r²SCAN+rVV10 run on bismuth phosphide (BiP) (space group C2/m) finished: bulk layer spacing d = 5.54 angstrom, distance of closest approach between atoms of different layers = 3.74 angstrom
r²SCAN+rVV10 run on intermetallic Ca3Rh (space group Cmcm) finished: bulk layer spacing d = 6.25 angstrom, distance of closest approach between atoms of different layers = 3.93 angstrom
r²SCAN+rVV10 run on C16H18Cu3N2O18P4 (space group P-1) finished: bulk layer spacing d = 7.01 angstrom, distance of closest approach between atoms of different layers = 1.54 angstrom
r²SCAN+rVV10 run on CuAsS2 (space group Pnma) finished: bulk layer spacing d = 7.15 angstrom, distance of closest approach between atoms of different layers = 3.09 angstrom